With PBEsol ΔSCF on r²SCAN+rVV10 geometries, we obtain for a Ru atom (bonded to 7 C, and to 3 Ru of the surface) of intact adsorbed tricarbonyl(2,3-dimethylbutadiene)ruthenium on Ru(0001) surface with a 1/4 ML p(2×2) oxygen adlayer in hcp hollow sites (coverage 0.99 per nm²) (remark: its lab check passed, but had no case like this; at best metastable, as a reacted form is lower; less sure for a transition metal in a compound) a Ru 3d5/2 core-level binding energy relative to EF (calibrated against one experimental peak) of 280.62 eV and a ΔEB(Ru 3d5/2) relative to the substrate line of 0.63 eV.

Calculations on a surface Ru atom (bonded to 6 Al and 4 Ru, and to 2 Cl of the adsorbate; 0.2 Å above the adsorbate-free surface's top heavy atom) beside reacted MoCl5 (split into Cl4Mo (on Al and Ru) and Cl (on Al and Ru)) on bare RuAl(110) (coverage 1.00 per nm²) with RPBE ΔSCF on r²SCAN+rVV10 geometries (remark: its lab check passed, but had no case like this; its calibration, in a metal, may not carry over; other products may be lower) yield a Ru 3d5/2 core-level binding energy relative to EF (calibrated against one experimental peak) of 278.81 eV.